Calculated properties

r2SCAN+SOC gives Y$_2$PtAg [Fm$\bar{3}$m] an electronic DOS in a window of about ±0.2 eV centered on the Fermi energy of 0.617 states/eV per atom and an average Fermi velocity of 5.256 10⁵ m/s.